DFT results

K3(B12H12)Br (R-3m) by r²SCAN → frequency of the strongest IR mode 2553 cm⁻¹, band strength A of the most intense IR absorption 1939 km/mol, sum of infrared (IR) band intensities 4291 km/mol, highest longitudinal-optic (LO) polar mode frequency 2622 cm⁻¹
SrLa2Ta2N6 (I4/mmm) by r²SCAN → frequency of the strongest IR mode 198 cm⁻¹, band strength A of the most intense IR absorption 14771 km/mol, sum of infrared (IR) band intensities 25882 km/mol, highest longitudinal-optic (LO) polar mode frequency 844 cm⁻¹
SrB5O7F3 (Cmc21) by r²SCAN → frequency of the strongest IR mode 1023 cm⁻¹, band strength A of the most intense IR absorption 1878 km/mol, sum of infrared (IR) band intensities 12546 km/mol, highest longitudinal-optic (LO) polar mode frequency 1492 cm⁻¹
KAg2FeV2O8 (P-3) by r2SCAN+U and HSE06 → frequency of the strongest IR mode 726 cm⁻¹, band strength A of the most intense IR absorption 6858 km/mol, sum of infrared (IR) band intensities 13699 km/mol, highest longitudinal-optic (LO) polar mode frequency 982 cm⁻¹
Li8TaO6 (P-1) by r2SCAN and HSE06 → frequency of the strongest IR mode 548 cm⁻¹, band strength A of the most intense IR absorption 1527 km/mol, sum of infrared (IR) band intensities 8931 km/mol, highest longitudinal-optic (LO) polar mode frequency 793 cm⁻¹
strontium metavanadate (C222) by r²SCAN → frequency of the strongest IR mode 711 cm⁻¹, band strength A of the most intense IR absorption 1729 km/mol, sum of infrared (IR) band intensities 8176 km/mol, highest longitudinal-optic (LO) polar mode frequency 1043 cm⁻¹
Ca2MoO5 (C2) by r²SCAN → frequency of the strongest IR mode 623 cm⁻¹, band strength A of the most intense IR absorption 1828 km/mol, sum of infrared (IR) band intensities 7278 km/mol, highest longitudinal-optic (LO) polar mode frequency 869 cm⁻¹
SrSn(PO4)2 (C2/c) by r²SCAN → frequency of the strongest IR mode 950 cm⁻¹, band strength A of the most intense IR absorption 2194 km/mol, sum of infrared (IR) band intensities 8349 km/mol, highest longitudinal-optic (LO) polar mode frequency 1213 cm⁻¹